According to ωB97X-D3(BJ), the post-reaction complex of the ligand exchange RuHCl3 + BH3 → RuH2Cl2 + BH2Cl in the gas phase (calculated as a singlet) has a B–Cl distance (bond formed in the reaction) of 1.81 Å and a MBO(B–Cl) for the bond formed during the reaction of 1.05.
According to ωB97X-D3(BJ), the transition state of the gas-phase ligand exchange MoCp2Cl2 + BH3 → MoHCp2Cl + BH2Cl (along the singlet reaction coordinate) has a length of the forming B–Cl bond of 1.92 Å and a MBO of the forming B–Cl bond of 0.84.
At the ωB97X-D3(BJ) level, the activated complex in the gas-phase addition reaction between VOCl3 and BCl3 that gives V(BCl2O)Cl4 (S = 0 pathway, step 2 of 2) shows a B-Cl bond length (bond that breaks during the reaction) of 2.28 Å, a B–Cl Mayer BO (bond cleaved in the reaction) of 0.40, a V–Cl distance (bond formed in the reaction) of 2.31 Å, a MBO(V–Cl) for the bond formed during the reaction of 0.89, a B–O distance (bond formed in the reaction) of 1.42 Å and a MBO(B–O) for the bond formed during the reaction of 0.97.
According to ωB97X-D3(BJ), the activated complex in the gas-phase addition reaction between MoOCl3 and BCl3 that gives Mo(BCl2O)Cl4 (doublet manifold, reaction step 1 of 2) has a B-Cl bond length (bond that breaks during the reaction) of 1.85 Å, a B–Cl Mayer BO (bond cleaved in the reaction) of 0.95, a Mo–Cl distance (bond formed in the reaction) of 2.65 Å, a MBO(Mo–Cl) for the bond formed during the reaction of 0.42, a B–O distance (bond formed in the reaction) of 1.96 Å and a MBO(B–O) for the bond formed during the reaction of 0.37.
According to ωB97X-D3(BJ), the pre-reactive complex for gas-phase ligand exchange between MoH2Cl2 and BH3 to form MoH3Cl and BH2Cl (spin triplet) has a B–Cl distance (bond formed in the reaction) of 3.76 Å and a MBO(B–Cl) for the bond formed during the reaction of 0.00.
According to ωB97X-D3(BJ), the pre-reactive complex for gas-phase ligand exchange between InHCl2 and BH3 to form InH2Cl and BH2Cl (calculated as a singlet) has a B–Cl distance (bond formed in the reaction) of 3.99 Å and a MBO(B–Cl) for the bond formed during the reaction of 0.00.